| crystal | symmetry | system | functional | average DOS within approximately ±0.2 eV of the Fermi level [states/eV per atom] |
|---|---|---|---|---|
| PdAuSn2 | P-3m1 | (11-20) surface, 8.5 Å film | PBEsol | 0.648 |
| NiCuAl | P3m1 | (11-20) surface plane, 4.0 Å thick film | PBEsol | 0.762 |
| Re3Ir | I4/mmm | (100) surface plane, 5.8 Å thick film | r2SCAN+rVV10 | 1.236 |
| WMoC | P2_12_12 | (010) surface plane, 10.5 Å thick film | vdW-DF-cx | 0.695 |